DFT results

Formula & System & Functional & Remark & Electric quadrupole coupling constant C_Q of the O-17 nucleus [MHz] & Electric field gradient asymmetry parameter \\
\hline
amorphous InGaZnO4 & O atom (bonded to 1 In and 2 Ga; 3.42 Å from the defect) at an O vacancy (charge +2; the missing O was bonded to 1 In, 2 Ga and 1 Zn; nearest metals Ga at 2.2 Å, Ga at 2.2 Å, In at 2.3 Å, Zn at 2.7 Å and In at 3.3 Å) & r2SCAN meta-GGA & such values missed their lab check; a learned potential made the glass & 6.14 & 0.55 \\